First-principles data

Q: What does PET-OMat-S (machine-learned potential) give for Al5 Co4 Ru1 in P4/mmm (remark: without LO-TO splitting)?
A: The top zone-centre optical mode is 397 cm⁻¹.

Q: What does r²SCAN give for Mo2 V3 in R3̄m (-3% axial strain in the [112̄0] direction)?
A: The volume per atom is 14.1 A^3/atom.

Q: What does HSE06 give for Cu1 Li7 in Cmmm (remark: doubtful: it relaxed to a cell whose proportions differ from the given one's by over 8%)?
A: The density of states within about 0.2 eV of the Fermi energy is 0.363 states/eV per atom.

Task: estimate the r2SCAN+D3(BJ) result for Se5 Te3 W4 in Cm.
Answer: shortest Te nearest-neighbour distance 2.711 Å and longest Te–neighbour distance in the first coordination sphere 2.720 Å

Q: What does r2SCAN+rVV10 give for MnRuBr6 in C2/m (-0.8% biaxial strain in the (010) plane)?
A: The magnetization M is 0.84 μ_B/atom.

Task: estimate the LDA result for monoclinic sodium nickel oxide (under biaxial strain of +1.5% in the (001) plane, other dimensions fixed).
Answer: magnetization M 0.25 μ_B/atom

Task: estimate the r²SCAN result for Cr1 Gd2 O6 in I4̄2m (cell parameters taken from Gd₂MoO₆).
Answer: magnetization M 1.56 μ_B/atom

Task: estimate the CHGNet 0.3.0 (machine-learned potential) result for Ag1 Al1 Ge1 O4 in I4̄.
Answer: volume per atom 14.9 A^3/atom

Task: estimate the WC result for Hg1 Mg1 Te5 Zn3 in Imm2.
Answer: volume per atom 30.1 A^3/atom

Task: estimate the optB88-vdW result for antimony(III) oxide in Cmcm (remark: doubtful: it relaxed to a cell whose proportions differ from the given one's by over 8%).
Answer: ΔE (vs. Pccn phase) 285.8 meV/atom

Task: estimate the HSE06 result for ZrAu4 in I4/m (+2% biaxial strain in the (001) plane).
Answer: density of states within about 0.2 eV of the Fermi energy 0.199 states/eV per atom, energy difference ΔE with respect to the unstrained lattice 2.739 meV/atom and mean biaxial stress (tension positive) 1.331 GPa

Q: What does LDA give for Ba3 Cr1 O9 Ta2 in P3̄m1?
A: The magnetization M is 0.13 μ_B/atom.

Task: estimate the PET-MAD-S 1.6 (machine-learned potential) result for Au4 Ca3 Nb1 in P4/mmm.
Answer: C44 30.01 GPa and ν (Hill average) 0.364

Q: What does HSE06 give for Ag2 Au1 Ni3 Pd3 Sn6 in R3 (-1% (101̄0) biaxial strain)?
A: The density of states within about 0.4 eV of the Fermi energy is 0.271 states/eV per atom, the energy difference ΔE with respect to the unstrained lattice is 1.757 meV/atom and the mean biaxial stress (tension positive) is -1.839 GPa.

Task: estimate the r²SCAN result for Cd3 Hg1 Se8 Zn4 in R3m.
Answer: reciprocal of the direction-averaged inverse hole effective mass 0.301 mₑ

Task: estimate the HSE06 result for Ga3Al2As5 in I-4m2 (remark: doubtful: the k-mesh, or the interpolation on it, may be too coarse).
Answer: calculated direct band gap 1.842 eV
Experimentally, Al0.40Ga0.60As (alloy, F-43m) has a band gap of 1.92 eV (film, 296 K, band-edge photoluminescence peak energy, composition by AES).

Q: What does HSE06 give for Mg3 Pd2 Ru1 Si3 in P6̄2m?
A: The calculated band gap is 0.00 eV.

Q: What does r2SCAN-L give for D019 MoIr₃ (+3% axial strain in the [11̄00] direction)?
A: The density of states within about 0.2 eV of the Fermi energy is 0.673 states/eV per atom, the energy difference ΔE with respect to the unstrained lattice is 18.15 meV/atom and the axial stress under uniaxial loading (tensile positive) is 13.22 GPa.

Task: estimate the SevenNet-0 (machine-learned potential) result for Ga1 Mn3 in Pm3̄m.
Answer: volume per atom 12.5 A^3/atom

Task: estimate the TM result for La1 O6 Pt1 Sb1 in P312.
Answer: volume per atom 14.0 A^3/atom

Q: What does SevenNet-0 (machine-learned potential) give for Co2 Ir1 Zr3 in P3̄m1?
A: The volume per atom is 17.1 A^3/atom.

Q: What does r²SCAN give for Fe1 Hf1 Mn1 Si2 in I4̄m2?
A: The magnetization M is 0.95 μ_B/atom.

Q: What does MACE-MPA-0 (machine-learned potential) give for Nb1 O12 Ru1 Sr8 in R3̄?
A: The min. optical phonon freq. at Γ (imag. as negative) is 77.32 cm⁻¹.

Task: estimate the LAK result for tungsten(VI) oxide in P4̄2₁m (-1.6% axial strain in the [001] direction).
Answer: calculated band gap 1.96 eV
As measured, unstrained WO3 (monoclinic, P21/c) has a band gap of 2.8 eV.